DFT results

Compound  Space group  System  Theory  Remark  Result  expt.
sodium dysprosium oxide NaDyO2  I4_1/amd, No. 141  -  DFT-HSE06  4f levels left out  theoretical least direct gap 5.87 eV  -
ZrInCuSe2S  P-3m1, No. 164  -  DFT-HSE06  -  theoretical band gap 0.00 eV  -
NbC  P-6m2  no spin  DFT-r2SCAN  -  density 7.51 g/cm³; cohesive energy 7.22 eV/atom; states at Fermi level 0.793 per eV per atom  NbC (B1, Fm-3m): cohesive energy = 1570 kJ/mol; NbC (Fm-3m): density = 7.6 g/cm³ (given as specific gravity)
(10-11) intermetallic LaY2Pt9 surface  R-3m, No. 166  -  DFT-r2SCAN  -  work function 3.34 eV  -
NaBe4P3  Cmcm  (041) surface  DFT-r2SCAN  -  surface energy 0.53 J/m2  -
magnesium niobium oxide MgNb2O4  Cc, No. 9  -  DFT-HSE06  -  theoretical band gap 2.18 eV  -
Ga2Li2GeS6  Fdd2, No. 43  -  the study of doping limits (r²SCAN, against HSE06's band edges)  -  n-type doping limit below the conduction-band bottom 1.51 eV; p-type doping limit above the valence-band top 1.26 eV  -
AgBaNaSiO4  P2_13, No. 198  -  DFT-HSE06  -  theoretical least direct gap 3.62 eV; theoretical band gap with spin-orbit coupling 3.56 eV  -
iron molybdenum oxide Fe2Mo3O12  P-1, No. 2  (01-1) surface  r²SCAN+U+rVV10  -  ionization energy 8.75 eV  -
barium nickel niobium oxide Ba2NiNbO6  R3m, No. 160  -  r²SCAN+U  the crystal is unstable  energy to give off O2 1.57 eV per molecule  -
intermetallic Mn5Ga  Cmmm, No. 65  -  DFT-r2SCAN  -  net magnetic moment 0.00 μB/atom  -
Cu2Li2SiTe3Se  Pnma, No. 62  -  DFT-HSE06  -  theoretical least direct gap 1.90 eV  -
Ta2Ti2Cu3CaO12  Pn-3, No. 201  -  DFT-r2SCAN  -  formation energy -2.56 eV/atom  -
potassium hafnium arsenide KHf2As3  P-3m1, No. 164  (01-12) surface  r²SCAN+rVV10  -  surface energy 0.76 J/m2  -
silver aluminum tin sulfide AgAlSnS4  I-4, No. 82  -  DFT-HSE06  -  theoretical least direct gap 2.92 eV; density 3.72 g/cm³; energy above competing phases 25 meV/atom  -
zinc gallium sulfide Zn2Ga2S5  C2, No. 5  -  derived from HSE06, and from the study of doping limits (r²SCAN, against HSE06's band edges)  -  span between the two doping limits 1.39 eV  -
potassium platinum antimonide K2PtSb2  Cmcm, No. 63  -  r²SCAN+rVV10, with faces that a learned potential relaxed and DFT didn't  -  formation energy of a 5 nm particle, from slabs that a learned potential relaxed and DFT didn't -0.451 eV per atom  -
(102) Sr3BSbN2 surface  P2_12_12_1, No. 19  -  r²SCAN+rVV10  -  surface energy 0.73 J/m2  -
Hf8O15F2  C2/c, No. 15  -  DFT-r2SCAN  -  density 9.82 g/cm³; energy above competing phases 37 meV/atom; cohesive energy 7.60 eV/atom  -
scandium cobalt silicide ScCo2Si  Cmcm, No. 63  -  DFT-r2SCAN  -  largest atomic moment 1.22 μB; magnetisation 0.00 T; size of the spin polarisation at Fermi level 0.00 %; lead of parallel spins over the best other order -58 meV per magnetic atom  -
AgAu2NbTe4  P-42m  -  DFT-HSE06  -  theoretical least direct gap 1.76 eV; theoretical band gap with spin-orbit coupling 1.38 eV  -
intermetallic RhIrCu2  P4mm, No. 99  -  DFT-r2SCAN  -  density 13.67 g/cm³; energy above competing phases 55 meV/atom; cohesive energy 5.03 eV/atom; states at Fermi level 0.80 per eV per atom  -
full-Heusler MnCo2Si  -  double counting: fixed, kelvin: 600  r²SCAN+DMFT at 600 K with a fixed double counting  -  magnetic ions' share of the states at the poorer edge of the gap by DMFT, taken as 0 if there is no gap or a wide band sets it 0.00 %  -
thulium hafnium oxide Tm2Hf2O7  P1, No. 1  (1-10) surface  band alignment (HSE06, as a correction to r²SCAN)  a learned potential puts a cut that couldn't be used 0.25 J/m² lower; 4f levels left out  barrier for electrons from InP by HSE06 3.68 eV; barrier for holes from InP by HSE06 0.99 eV; limiting barrier from InP by HSE06 at the most stable face 0.99 eV  -